Computed values

Q: What does r2SCAN+D3(BJ)-ATM give for a neutral missing gallium atom ($\mathrm{V_{Ga}}$) in lanthanum palladium gallium nitride LaPdGaN (P4/nmm) (32-atom cell)?
A: The density of states within about 0.4 eV of the Fermi level is 0.300 states/eV per atom.

Task: estimate the LDA result for Ta2MoN3 (P-6m2).
Answer: density of states within about 0.4 eV of the Fermi level 0.346 states/eV per atom

Task: estimate the r²SCAN result for VIr$_{2}$ intermetallic (I4$_{1}$/amd).
Answer: density of states within about 0.4 eV of the Fermi level 0.706 states/eV per atom, spin polarisation near the Fermi level 29.49 % and largest spin moment on one atom 0.560 μB

Task: estimate the rev-vdW-DF2 result for a neutral missing zirconium atom ($\mathrm{V_{Zr}}$) (8-fold site) in zirconium lead telluride Zr$_{5}$Pb$_{3}$Te (P6$_{3}$/mcm) (36-atom cell).
Answer: density of states within about 0.4 eV of the Fermi level 0.624 states/eV per atom

Q: What does HSE12s give for a substitutional zinc impurity at the silicon site ($\mathrm{Zn_{Si}}$) in A15 W$_{3}$Si (1 in 8)?
A: The density of states within about 0.4 eV of the Fermi level is 0.356 states/eV per atom.

Q: What does vdW-DF3-opt2 give for ScGe$_{2}$BiSe$_{5}$ (P3m1)?
A: The density of states within about 0.4 eV of the Fermi level is 0.228 states/eV per atom.

Q: What does LDA give for a neutral scandium antisite on the zinc site ($\mathrm{Sc_{Zn}}$) (12-fold site) in ScZn$_{2}$ intermetallic (P6$_{3}$/mmc) (36-atom cell)?
A: The density of states within about 0.4 eV of the Fermi level is 0.879 states/eV per atom.

Q: What does LDA give for a neutral scandium antisite on the tin site ($\mathrm{Sc_{Sn}}$) in scandium tin antimonide Sc$_{10}$Sn$_{3}$Sb$_{3}$ (P$\bar{6}$2m) (32-atom cell)?
A: The density of states within about 0.4 eV of the Fermi level is 1.019 states/eV per atom.